DFT results

formula; symmetry; system; functional; remark; isotropic ¹⁷O hyperfine constant A_iso [MHz]; anisotropic ¹⁷O hyperfine coupling constant b (A∥ = a + 2b) [MHz]; CQ(¹⁷O) [MHz]; atomic spin population (Voronoi partitioning) [electrons]
monoclinic hafnia; P2_1/c, #14; complex of the O self-interstitial and substitutional Zr on the Hf site, charge -1, spin 1/2, about C1 symmetry, nucleus: O with 1 O at 2.03 Å and 3 Hf at 2.08 to 2.20 Å, 2.03 Å from the atom with the most spin; DD-PBE0 on HSE06 geometries; this charge is never the stable one; -50.7; -64.9; -4.14; 0.384